Formula & Symmetry & System & Theory & Defect formation enthalpy ΔHf [eV] \\
\hline
AlInSc6N8 & #8 & V_{Sc}^0 (site 5 of 6), 32-atom cell, from the pure elements & PET-OMat-S (machine-learned potential) & 9.00 \\
Cu4Ti3Si2 & #189 & Ti_{Cu}^0 (9-fold site), 27-atom cell, from the pure elements & DFT-PBEsol & 1.55 \\